Computed values

IrZr₂ (I4/mcm) (+1% biaxial (001) strain at constant perpendicular cell length) was studied in DFT (PBEsol), where its density of states within about 0.2 eV of the Fermi level equals 1.198 states/eV per atom, its energy relative to the unstrained cell equals 4.372 meV/atom and its mean in-plane stress, positive in tension equals 3.572 GPa.
full-Heusler MnNi₂Ge was studied in PW91, where its density of states within about 0.2 eV of the Fermi level equals 0.680 states/eV per atom, its mean Fermi velocity equals 4.053 10⁵ m/s, its spin polarisation near the Fermi level equals -24.10 % and its largest spin moment on one atom equals 3.324 μB.
Within LAK, In₄Sb₃N (P4̄3m) is found to have a density of states within about 0.2 eV of the Fermi level of 0.366 states/eV per atom.
ordered Mg₀.₂₅Zn₀.₇₅Se (Pm3̄m) was studied in DFT-LDA (remark: doubtful), where its density of states within about 0.2 eV of the Fermi level equals 0.243 states/eV per atom.